Simulation summary

Crystal & System & Theory & Remark & Result \\
\hline
Mo-substitutional Cu in freestanding ML 2H-MoTe2 & - & hybrid DFT (HSE06) & may be a broken-symmetry spin state; such sites, shapes and spins missed their lab check & net spin moment (charge -1) 2 μB; net spin moment (charge -2) 1 μB \\
H/Ge(110) (H-capped everywhere but the reacting site) & gain peak (mostly the Ge-H stretch of GeH bonded to three Ge) in the infrared difference spectrum (after less before, reacting groups only, field normal to the surface, 20 cm-1 line width) of the step SiH3CH3(g) → SiH2CH3* + H* (at two bonded surface atoms (bare Ge and bare Ge)), 1.4 nm² cell & r2SCAN+rVV10 & not checked against measurements; this method's intensities are noisy on Si and Ge, and weak ones by twofold or more; the product may have lower forms & infrared intensity gained (per cell, as that of one line of the same height) 26 km/mol \\
gas-phase reaction Si(CH3)3(OH) → Si(CH2)(CH3)2 + H2O & - & PBE0-D3(BJ) & the same calculation in ωB97M-V missed its lab check on main-group barriers; the saddle lies below the separated products & activation enthalpy at 298 K (one step) 292.5 kJ/mol; activation entropy at 298 K and 1 bar (one step) -3 J/(mol K) \\
SiCl2OC(CH3)(CHC(CH3)(O))* → SiClOC(CH3)(CHC(CH3)(O))* + Cl* on Ni/Si-terminated NiSi(111) & - & r2SCAN+rVV10//rev-vdW-DF2 & the same calculation in rev-vdW-DF2 missed its lab check; the surface itself rearranges & activation barrier from the adsorbed reactant 0.77 eV \\
Er-substituted anatase TiO2 with 2 Er on the Ti sublattice and 1 vacancy on the O sublattice per 16 f.u. & lowest arrangement found, stress-free, space group P1, the ideal anatase cell's axes a ≤ b & r2SCAN+rVV10 & not checked against measurements; the anatase cell is probably only metastable & lattice constant a 3.803 Å; lattice constant b 3.803 Å; lattice constant c 9.883 Å; volume per formula unit 35.73 Å³; largest deviation of a cell angle from 90° 0.1 degrees \\
tmeda adsorbed on Al/Co-terminated CoAl(110) & tmeda: tetramethylethylenediamine & rev-vdW-DF2 & - & zero-point energy change on adsorption 0.05 eV; net Bader charge on the adsorbate -0.21 e; work function change on adsorption (one adsorbate per 0.91 nm²) -1.82 eV; highest harmonic wavenumber of the adsorbate 3023 cm-1 \\
gas-phase bond fission of MoHF5 yielding MoHF4 + F & - & B2GP-PLYP-D3(BJ)//ωB97X-D3(BJ) & not checked against measurements & bond dissociation energy at 0 K 3.39 eV \\
wurtzite Al0.67Sc0.33N doped with 16.7% Y on the cation sites & (0001) film at 0% biaxial strain, one quasi-random Al24Sc16Y8N48 cell, single domain & r2SCAN+rVV10 & not checked against measurements & elastic constant C11 255 GPa; elastic constant C12 150 GPa; elastic constant C13 130 GPa; elastic constant C33 168 GPa; elastic constant C44 96 GPa \\
amorphous SiO2 with 4.1 OH per nm² & reaction O-H* + MoO2Br2 → O-MoO2Br* + HBr at a full inhibitor layer of acetic acid (bound by AcOH + OH* → C2H3O2* + H2O; 3.4 per nm²), 1.45 nm² cell, gas at 10 Pa & transition-state theory on r2SCAN+rVV10 & not checked against measurements; one patch of a glass that a learned potential made; the slab has a lower form; with estimated vibrations & log10 of the rate constant of desorption of the gaseous product in s⁻¹ (400 °C) 12.9; log10 of the reaction probability per collision (400 °C) -9.6 \\
the aqueous cleavage of the Zr-O bond of ZrF3-OZr(OH)3 (a cluster model of ZrO2) by water & 3 further explicit waters, in pure water, hydrolysis & r2SCAN-D4/SMD//B3LYP-D4 & this method missed its lab check; includes the metal's uptake of water; the metal may hold too few waters; forms with a further bridge, which can be much lower, were left out & Gibbs energy of the reactant complex relative to the separated reactants (25 °C) -82.7 kJ/mol; Gibbs energy of the transition state relative to the separated reactants (Zr-O breaks, 25 °C) -39.9 kJ/mol; Gibbs energy of the product complex relative to the separated reactants (25 °C) -71.5 kJ/mol \\
attack of H3PO4(aq) that breaks the Si–N bond of Si(NH2)2F-NHSiH3 (a cluster representing silicon nitride) & 1 further explicit water, etchant at 1 mol/L, associative path & LC-ωPBE-D3(BJ)/SMD//B3LYP-D4 & this method missed its lab check; probably overstates the barrier, as another protonated group would leave first; ωB97M-V's Si-N barriers are far below those from measured etch rates & Gibbs energy barrier at 25 °C (largest rise from the reactants or any minimum reached first) 33.1 kJ/mol; log10 of the Eyring rate per bond in s⁻¹ (25 °C, 1 mol/L of etchant) 7.0 \\
amorphous oxide with a metal composition of In:Ga:Zn = 1:1:4 & Zn atom (bonded to 4 O; 2.49 Å from the defect) at interstitial H (charge +1; as a hydroxyl; nearest metals Zn at 2.5 Å, Zn at 2.5 Å, Zn at 2.6 Å, Zn at 2.7 Å and Ga at 3.2 Å) & LAK on r2SCAN geometries & such values missed their lab check; a learned potential made the glass; the sign means little, as η is near 1 & quadrupole coupling C_Q of ⁶⁷Zn -16.4 MHz \\
reaction Ru(Me-amd)2* → Ru(CH3NC(CH2)NCH3)(Me-amd)* + H* on Ru(10-11) & Me-amd: N,N'-dimethylacetamidinate & rev-vdW-DF2 & - & C-H distance in the transition state (breaking bond) 1.42 Å; magnitude of the transition state's imaginary frequency (rigid slab) 693 cm-1; net Bader charge on the adsorbate in the transition state -0.77 e; zero-point correction to the forward barrier -0.13 eV \\
gas-phase reaction HfCpBr3 → HfCpBr2 + Br & - & ωB97M(2)//PBE0-D3(BJ) & not checked against measurements & bond dissociation enthalpy at 298 K 422.7 kJ/mol \\
rutile titanium(IV) oxide & Al in an interstitial position (Al_i) & hybrid DFT (HSE06) & a lower state may be missing; this method missed its lab check on levels & zero phonon line (hole capture at charge +2) 3.13 eV; relaxation energy (hole capture at charge +2) 0.91 eV; mean phonon energy (hole capture at charge +2) 80 meV; lower bound on the Huang Rhys factor (hole capture at charge +2) 11.4; classical barrier to nonradiative capture (hole capture at charge +2) 1.35 eV; emission peak if radiative (hole capture at charge +2) 2.22 eV \\
prereaction complex for CH3CH2OH(g) + Si(O)(OSiH3)3(g) → CH2CH2OH(g) + Si(OH)(OSiH3)3(g) & doublet; second reactant: a molecular model of a non-bridging oxygen, which is an Si-O radical; surface modeled: silica & PW6B95-D3(BJ)//ωB97X-D3(BJ) & not checked against measurements & enthalpy at 298 K relative to the separated reactants -40.6 kJ/mol \\